Computed values

PET-OMat-S (machine-learned potential) run on Nb4CrMoB4 (P4/m, #83) finished: shear modulus (VRH average) = 175.2 GPa, modulus of elasticity (Hill average) = 426.8 GPa, elastic stiffness constant C11 = 490.1 GPa, elastic stiffness constant C12 = 123.1 GPa, elastic stiffness constant C13 = 152.6 GPa, elastic stiffness constant C33 = 432.7 GPa